First-principles data

At the r2SCAN level, CaMg4Ge2 (P42/mnm) shows an electric field gradient (EFG) Vzz at calcium nuclei of 0.70 ×10²¹ V/m², a quadrupole asymmetry parameter for calcium of 0.16, a modulus of the calcium nuclear quadrupole coupling e²Qq/h of 0.688 MHz, a maximum calcium nuclear quadrupole resonance (NQR) frequency of 0.147 MHz, an electric field gradient (EFG) Vzz at magnesium nuclei of 0.70 ×10²¹ V/m² and a quadrupole asymmetry parameter for magnesium of 0.92.